Q: What does PBEsol give for InGa3Al4O12 (R3) (remark: doubtful: the cell and its end members may not have kept one structure)?
A: The formation energy referenced to the R3c phases of GaAlO3 and InAlO3 is 15.49 meV/atom.